Calculated properties

We ran DFT-PBEsol on Ta₃Zr₃CN₂ (space group P3m1) and found that its electrical resistivity at 300 K is 89.0 uOhm cm.
We ran MACE-MPA-0+D3(BJ) (machine-learned potential) on CuCl₃ (space group C2/m) (-3.6% uniaxial strain along [001], other dimensions held) and found that its highest Γ-point phonon frequency of the simulation cell is 270.2 1/cm, its ΔE vs. the undeformed cell is 1.520 meV per atom and its uniaxial tensile stress (negative in compression) is -0.603 GPa.
We ran DFT-PBEsol on Sr₃CuAg₂As₃ (space group R32) (at 4 GPa) (remark: without LO-TO splitting) and found that its highest Γ-point phonon frequency is 248 1/cm.
When CoPd₅ (space group P6̄2m) (+1.5% biaxial strain in the (10-10) plane) is calculated with PBEsol+DMFT, the largest lasting magnetic moment of any d shell in the paramagnetic regime is 1.952 Bohr magnetons, the max. instantaneous d moment is 2.070 Bohr magnetons and the quasiparticle mass enhancement factor m*/m_b is 2.280.
When TiZnIn₂ (space group P4/mmm) is calculated with DFT-PBEsol (remark: doubtful: differences from other cells or methods may come from unequal k-meshes, smearings or other settings), the bulk modulus B is 96 GPa.
We ran MS2 on Na₂AuH₅ (space group I4mm) and found that its formation enthalpy is -0.09 eV per atom.
We ran DFT (LDA) on Y2ScPt6Pd3 (space group C2/m) (remark: doubtful: it includes the strain energy of another functional's geometry) and found that its formation enthalpy is -0.97 eV per atom.
We ran SevenNet-0 (machine-learned potential) on LiIn₂AlCl₆ (space group Fm3̄m) and found that its lowest Γ-point phonon frequency excluding acoustic modes (imaginary reported as negative) is -52.69 1/cm.
We ran LDA (VWN) on Au2CuAl (space group Cmmm) (on the lattice of Pd2CuAl) and found that its average DOS within approximately ±0.2 eV of the Fermi level is 0.254 states/eV per atom and its average Fermi velocity is 10.90 10⁵ m/s.
We ran DFT-r2SCAN on AgTlSe (space group Pnma) (-2.4% biaxial strain in the (010) plane) and found that its lowest Γ-point phonon frequency excluding acoustic modes (imaginary reported as negative) is 22.07 1/cm.
We ran DFT-r2SCAN on Ge₃Sn₆C (space group R3m) and found that its lowest Γ-point phonon frequency excluding acoustic modes (imaginary reported as negative) is 28.55 1/cm.
When GeSiO₄ (space group Cmmm) is calculated with DFT-r2SCAN, the one-third of the trace of the high-frequency dielectric tensor is 3.608 and the mean long-wavelength refractive index is 1.899.
We ran evGW0@r²SCAN on CsCu₂F₃ (space group Immm) and found that its theoretical E_gap is 2.39 eV.
We ran M08-HX on LaBN2 (space group R-3m) and found that its theoretical E_gap is 5.47 eV.
When LiScPtSn (space group F4̄3m) (+3% biaxial strain in the (001) plane, other dimensions held) is calculated with DFT-r2SCAN, the mean nearest-neighbour (NN) spacing is 2.865 Å, the d_min(Sc–first shell) is 2.865 Å and the maximum distance from Sc to its first-shell neighbors is 2.865 Å.
We ran WC on Zn₂CdGe₃As₆ (space group C2) and found that its average DOS within approximately ±0.4 eV of the Fermi level is 0.138 states/eV per atom.
When CdZnTe₂ (space group Pmm2) (-2% biaxial strain in the (001) plane) is calculated with DFT-HSE06, the theoretical E_gap is 1.74 eV.
When LaCu₂Au (space group P4/mmm) is calculated with DFT-r2SCAN, the formation enthalpy is 0.01 eV per atom.
When K₂SbBr₅ (space group C2) is calculated with optB88-vdW, the theoretical E_gap is 1.80 eV.
We ran DFT-HSE06 on MgZr₄InC₂ (space group P6̄m2) and found that its formation enthalpy is -0.71 eV per atom.
We ran DFT-HSE06 on WFe₂ScN (space group P4/mmm) and found that its theoretical E_gap is 0.00 eV.
We ran DFT-HSE06 on TiMo₃ (space group Fm3̄m) and found that its average DOS within approximately ±0.2 eV of the Fermi level is 0.709 states/eV per atom and its average Fermi velocity is 6.359 10⁵ m/s.
We ran DFT-PBEsol on SrPbSe2 (space group R-3m) and found that its hole effective mass (harmonic mean over directions) is 0.319 mₑ.
When HfTaW₂Si₂ (space group Fmm2) is calculated with revTPSS, the average DOS within approximately ±0.2 eV of the Fermi level is 0.723 states/eV per atom.
We ran DFT-HSE06 on MgCd4S2Te3 (space group R3m) and found that its theoretical E_gap is 0.96 eV.
We ran DFT-r2SCAN on Na₂ScSbTe₄ (space group P2/m) and found that its hole effective mass (harmonic mean over directions) is 0.282 mₑ.
We ran PBEsol+SOC on TaCo₂Ga (space group Fm3̄m) (-1.2% biaxial strain in the (001) plane) and found that its average DOS within approximately ±0.2 eV of the Fermi level is 0.506 states/eV per atom, its maximum site-projected spin moment is 0.941 Bohr magnetons and its largest orbital moment magnitude on any atom is 0.055 Bohr magnetons.
When C (space group Fd-3m) (-1% uniaxial strain along [110]) is calculated with DFT-r2SCAN (remark: without LO-TO splitting), the highest Γ-point phonon frequency is 1349 1/cm. When unstrained C (diamond, Fd-3m) is measured, the highest zone-centre phonon is 1332 cm⁻¹ (single crystal, Raman).
When TiIrRhPb (space group I-4m2) is calculated with PET-OMat-S (machine-learned potential), the volume per atom is 16.6 Å^3/atom.
We ran DFT-PBEsol on Cd₃Zn₂Se₂Te₃ (space group Imm2) and found that its electron band mass is 0.06 mₑ.
When Ti₂ZnAl₃ (space group R3̄m) is calculated with PET-OMat-S (machine-learned potential), the stiffness matrix element C44 is 84.05 GPa, the isotropic Poisson ratio (VRH) is 0.195, the polycrystalline P-wave velocity is 7.258 km s⁻¹, the transverse wave speed c_T in a polycrystalline solid is 4.469 km s⁻¹ and the Debye temperature from elastic wave velocities is 584.8 K.
When ScInAl₂N₄ (space group C2/m) (+1.6% biaxial strain in the (100) plane) is calculated with DFT-r2SCAN, the lattice constant a is 10.17 Å, the cell length b is 3.112 Å, the unit-cell edge length c is 5.344 Å, the theoretical density is 5.381 g/cm3, the mean nearest-neighbour (NN) spacing is 2.130 Å and the d_min(In–first shell) is 2.274 Å.